First-principles data

## Cs2CaMgBi2 [#72]
HSE06 results
computed VBM–CBM gap: 1.4 eV

## Rb2Mn3Te4 [#21]
r²SCAN+rVV10 results
computed VBM–CBM gap: 1.5 eV

## MgZn2P2 [#73]
r2SCAN results
computed VBM–CBM gap: 0.6 eV

## ordered AtI0.5Cl0.5 [#6]
r²SCAN+rVV10 results
computed VBM–CBM gap: 0.8 eV

## Pr8Mn7O24 [#2]
r²SCAN+U results
remark: 4f levels left out
computed VBM–CBM gap: 0.0 eV

## KLaSiS4 [#4]
HSE06 results
computed VBM–CBM gap: 3.7 eV

## silicane (SiH)
HSE06 results
computed VBM–CBM gap: 2.8 eV

## Li2BaCdAs2 [Pmc21]
HSE06 results
computed VBM–CBM gap: 1.1 eV

## Rb7Br9 [#10]
HSE06 results
computed VBM–CBM gap: 3.4 eV

## SrAuSb [#194]
HSE06 results
computed VBM–CBM gap: 0.0 eV

## K2NaSbS3 [#9], start: r²SCAN
GW (G0W0 from r²SCAN) results
computed VBM–CBM gap: 4.4 eV

## Se [#142]
PBE results
computed VBM–CBM gap: 0.9 eV
experiment: Se (grey (trigonal), P3121): band gap = 1.8 eV